DFT results

indium zinc oxide (amorphous, 1 In per 3 Zn), Zn atom (bonded to 4 O; 3.40 Å from the defect) at an O vacancy with one H 2.2 Å away (charge -1; as H on metal; the missing O was bonded to 1 In and 3 Zn; the metals nearest to the vacant site are Zn at 1.6 Å, In at 1.9 Å, Zn at 2.1 Å, Zn at 2.2 Å and Zn at 3.2 Å) by HSE06 on r²SCAN geometries (remark: such values missed their lab check; a learned potential made the glass; the structure isn't a minimum in HSE06; it may ionize in a larger cell; metals trap two of the electrons, and in HSE06 such forms are almost never as stable as charge +1) -> C_Q (e²qQ/h) of ⁶⁷Zn 14.9 MHz
indium zinc oxide (amorphous, 1 In per 2 Zn), Zn atom (bonded to 4 O at 1.96 to 2.06 Å), defect-free, quenched sample 3 by LAK on r²SCAN geometries (remark: such values missed their lab check; a learned potential made the glass; the sign means little, as η is near 1) -> C_Q (e²qQ/h) of ⁶⁷Zn 11.8 MHz
amorphous In-Zn oxide (In:Zn = 1:1), Zn atom (bonded to 4 O at 1.92 to 2.04 Å), defect-free, quenched sample 7 by r²SCAN with semicore states (remark: such values missed their lab check; a learned potential made the glass) -> C_Q (e²qQ/h) of ⁶⁷Zn 18.6 MHz
gallium zinc oxide (amorphous, 1 Ga per 5 Zn), Zn atom (bonded to 4 O; 3.18 Å from the defect) at interstitial H (charge -1; as H on metal; nearest metals Zn at 1.6 Å, Ga at 2.6 Å, Zn at 2.7 Å, Zn at 3.0 Å and Ga at 3.0 Å) by HSE06 on r²SCAN geometries (remark: such values missed their lab check; a learned potential made the glass; usually not the lowest form at this charge; includes a lasting rearrangement of the glass) -> C_Q (e²qQ/h) of ⁶⁷Zn 14.4 MHz
gallium zinc oxide (amorphous, 1 Ga per 2 Zn), Zn atom (bonded to 4 O at 1.92 to 2.05 Å), defect-free, quenched sample 6 by r²SCAN with semicore states (remark: such values missed their lab check; a learned potential made the glass) -> C_Q (e²qQ/h) of ⁶⁷Zn -16.9 MHz
gallium zinc oxide (amorphous, 1 Ga per 1 Zn), Zn atom (bonded to 4 O; 3.64 Å from the defect) at interstitial H (charge -1; as H on metal; nearest metals Zn at 1.6 Å, Zn at 1.7 Å, Ga at 2.8 Å, Ga at 3.3 Å and Zn at 3.4 Å) by HSE06 on r²SCAN geometries (remark: such values missed their lab check; a learned potential made the glass; usually not the lowest form at this charge; includes a lasting rearrangement of the glass) -> C_Q (e²qQ/h) of ⁶⁷Zn 20.5 MHz
amorphous 2:3:1 indium-gallium-zinc oxide, Zn atom (bonded to 4 O at 1.89 to 2.34 Å), defect-free, quenched sample 3 by LAK on r²SCAN geometries (remark: such values missed their lab check; a learned potential made the glass) -> C_Q (e²qQ/h) of ⁶⁷Zn 29.9 MHz
amorphous 3:1:2 indium-gallium-zinc oxide, Zn atom (bonded to 4 O; 2.99 Å from the defect) at interstitial H (charge -1; as a hydroxyl; nearest metals Zn at 2.6 Å, In at 2.8 Å, Ga at 2.8 Å, In at 2.8 Å and Zn at 2.9 Å) by r2SCAN (remark: such values missed their lab check; a learned potential made the glass; it may ionize in a larger cell; metals trap two of the electrons, and in HSE06 such forms are almost never as stable as charge +1) -> C_Q (e²qQ/h) of ⁶⁷Zn 34.2 MHz, quadrupole asymmetry parameter η 0.71